Calculated properties

With detailed balance with unit sticking on optB88-vdW//rev-vdW-DF2, we obtain for adsorbed SiI2 on the Ru/Si-terminated (110) surface of CsCl-type RuSi (remark: the same calculation in rev-vdW-DF2 missed its lab check on binding energies; some starts fell apart, so it may be short-lived) a log10(k_des/s⁻¹) at 200 °C of -10.3, a log10(k_des/s⁻¹) at 300 °C of -5.6 and a log10(k_des/s⁻¹) at 400 °C of -2.3.
With PBEsol + non-self-consistent spin-orbit coupling on rescaled r2SCAN geometries, we obtain for a freestanding 0.9-nm-thick (110)-oriented thin film of W [Im-3m, #229] (4 atomic layers thick, [1-1-1] transport direction, T = 300 K) (remark: not checked against measurements) a conductance per unit width in the ballistic limit (Fermi energy shifted by -0.2 eV) of 14.7 G₀/nm, a conductance per unit width in the ballistic limit (Fermi energy shifted by -0.1 eV) of 14.9 G₀/nm, a conductance per unit width in the ballistic limit (Fermi energy shifted by +0.1 eV) of 15.9 G₀/nm and a conductance per unit width in the ballistic limit (Fermi energy shifted by +0.2 eV) of 15.7 G₀/nm.
Calculations on F⁺ production in the gas phase through e⁻ + HF → F⁺ + H + 2e⁻ with r2SCAN-D4//ωB97X-D3(BJ) (remark: not checked against measurements) yield a 0 K thermochemical limit for the reaction of 23.21 eV.
With HSE06 (relaxed in HSE06), we obtain for interstitial O in amorphous In-Ga-Zn-O with an In:Ga:Zn atomic ratio of 5:1:3 (averaged over sites) (remark: a learned potential made the glass; not checked against measurements, and a related check on crystals missed) an effective two-electron correlation energy (U_eff) of -0.59 eV.
Calculations on the reaction Co(CH2CHCH2)* → Co* + CH2CHCH2* on Co/Si-terminated CoSi(100) with optB88-vdW//rev-vdW-DF2 (remark: the same calculation in rev-vdW-DF2 missed its lab check; DFT didn't follow the whole path) yield an intrinsic activation energy of the surface step, from the adsorbed reactant of 1.12 eV.
With r²SCAN, we obtain for interstitial H in non-crystalline In-Ga oxide of metal ratio In:Ga = 3:1 (q = -1, H–In = 1.77 and 2.37 Å, nearest O at 2.67 Å from H) (remark: a learned potential made the glass; this method's wavenumbers just missed their lab check) a frequency of the highest harmonic H mode of 1637 cm-1 and a Bader charge on H of -0.40 e.
With LAK with a full core hole on r2SCAN geometries, we obtain for the O atom (of those within 4 Å) whose 1s level changes most at an O vacancy (charge 0) in non-crystalline In–Ga–Zn oxide with [In]:[Ga]:[Zn] = 2:1:2 (remark: such values missed their lab check; a learned potential made the glass; some sites may ionize in a larger cell) a mean O K-edge XAS centroid shift over 16 sites, relative to the same atom in the defect-free structure of -0.01 eV, an O K-edge absorption centroid shift relative to the same atom without the defect, minimum over 16 sites of -0.33 eV, a highest value over 16 sites of the oxygen K-edge X-ray absorption centroid shift, referenced to the same atom without the defect of 0.20 eV, an O K-edge XAS centroid shift std. dev. (1σ, 16 sites) of 0.15 eV, a ⟨ΔE_centroid⟩ (O K-edge XAS, same atom with defect minus without, mean over the 4 sites bonded to 2 Ga and 1 Zn) of 0.03 eV and a ⟨ΔE_centroid⟩ (O K-edge XAS, same atom with defect minus without, mean over the 4 sites bonded to 2 In and 2 Zn) of -0.05 eV.
With HSE06+rVV10 on r2SCAN+rVV10 geometries, we obtain for Nb adatom on free-standing monovacancy graphene (one C atom missing) (remark: not checked against measurements; leaving the opening costs more) a penetration barrier through the sheet from the landing site of 4.20 eV.
With r²SCAN, we obtain for the fcc Rh(111) / MnP-type PtSi(010) junction (listed from the bottom up, matched at 16:3 surface cells, strained by up to 2.2%, each crystal's close-packed rows turned from the last one's by 8°) (remark: an idealized interface) a d_int between the lower Rh and the upper PtSi of 2.10 angstrom, a minimum Rh-Si interatomic distance, lower Rh to upper PtSi of 2.28 angstrom and a minimum Rh-Pt interatomic distance, lower Rh to upper PtSi of 2.62 angstrom.
Calculations on the gas-phase reaction LaCl3(PMe3) → LaCl3 + PMe3 with a collision-limit estimate on r2SCAN-D4//PBE0-D3(BJ) (remark: not checked against measurements) yield an upper-limit estimate of log10(k∞ / s⁻¹) at T = 200 °C of 5.8, an upper-limit estimate of log10(k∞ / s⁻¹) at T = 300 °C of 8.0 and an upper-limit estimate of log10(k∞ / s⁻¹) at T = 400 °C of 9.6.
Calculations on gaseous Nb(NMe2)3 (name: tris(dimethylamido)niobium) with ωB97M-V//ωB97X-D3(BJ) yield a spin multiplicity of the ground state of 3.
With r2SCAN+rVV10, we obtain for the clean Pt(110) surface after uptake of 9.2 Cl atoms/nm² (0.87 nm² surface cell) (remark: its electronic state is in doubt; r2SCAN+rVV10's magnetism here may be an artefact) a mean net atomic charge (Bader) of added Cl with 2 Pt neighbors of -0.27 e and a d(Cl-Pt), mean for added Cl bonded to 2 Pt of 2.456 angstrom.
With rev-vdW-DF2, we obtain for atomic P adlayer on Al/Rh-terminated RhAl(110) (surface cell area 1.01 nm²) a φ (coverage 13.8 nm⁻²) of 4.42 eV, a mean net charge per adsorbate from Bader analysis, coverage 13.8 per nm² of -0.21 e, a φ (coverage 14.8 nm⁻²) of 4.71 eV, a mean net charge per adsorbate from Bader analysis, coverage 14.8 per nm² of -0.18 e, a φ (coverage 15.8 nm⁻²) of 4.87 eV and a mean net charge per adsorbate from Bader analysis, coverage 15.8 per nm² of -0.19 e.
Calculations on the reaction NH3* + Cl* → NH2* + HCl* on Ni/Si-terminated NiSi(111) with r2SCAN+rVV10//rev-vdW-DF2 (remark: not checked against measurements) yield a reaction energy at infinite separation of the adsorbed species of 1.60 eV.
With GGA-PBEsol, we obtain for the open step edge parallel to [1-100] between (0001) terraces of Co [P63/mmc, #194] (stepped (11-24) face without reconstruction, monolayer steps, 2.5 Å terrace width, two alternating steps averaged, mean of the 6-coordinate Co atoms counting bonds up to 2.92 Å) a displacement u⊥ from the bulk lattice site (normal to the vicinal plane, positive outwards) of -0.13 angstrom, an average relative bond-length change Δd/d_bulk of -2.8 %, an occupied d-band center relative to the Fermi level of -2.08 eV and an atomic magnetic moment of 1.91 Bohr magnetons.
With LAK on r2SCAN geometries, we obtain for an O atom (bonded to 4 In at 2.06 to 2.26 Å) in glassy In2O3 (quenched structure 2, no defects) (remark: such values missed their lab check; a learned potential made the glass) a ¹⁷O quadrupole coupling C_Q (eQV_zz/h) of -3.22 MHz.